Simulation summary

At the PBE level, an ultrathin sheet of InSbTe3 (constrained to the BiSbTe3 lattice) shows a work function φ of 5.24 eV.